[r²SCAN+rVV10] In3ICl2 in I4/mmm: volume per atom = 34.8 Å^3/atom